Computed values

## BiSe$_{2}$ in #12
HSE06+D3 results
theoretical lowest direct bandgap: 1.59 eV
crystal density: 7.30 g/cc
decomposition energy ΔE$_{d}$ (compound minus competing phases): 52 meV per atom

## BrCl$_{2}$Y$_{2}$ in #12
r2SCAN+rVV10 results
E$_{form}$: -2.1 eV atom⁻¹

## CaLaV2O6 in P21
r2SCAN+U results
E$_{form}$: -3.1 eV atom⁻¹

## LiSbSn$_{3}$Te$_{5}$ in #160
HSE06 results
theoretical lowest direct bandgap: 0.25 eV

## KLiS$_{2}$Zn in #119
G0W0 with the Bethe-Salpeter equation (from r2SCAN) results
theoretical E$_{g}$^opt (G0W0+BSE): 4.17 eV
G0W0-BSE energy of the first direct exciton: 4.23 eV
theoretical E$_{b}$ of the optical-gap exciton: 0.25 eV

## F$_{7}$KW in #160
HSE06 results
theoretical lowest direct bandgap: 6.55 eV
crystal density: 3.27 g/cc
decomposition energy ΔE$_{d}$ (compound minus competing phases): 6 meV per atom

## LuCu2ScS4 in Pmc21
r2SCAN results
E$_{form}$: -1.5 eV atom⁻¹

## LiHfPdTl in F-43m
r2SCAN+rVV10 results
crystal density: 12.10 g/cc
decomposition energy ΔE$_{d}$ (compound minus competing phases): 78 meV per atom
cohesive energy: 4.16 eV atom⁻¹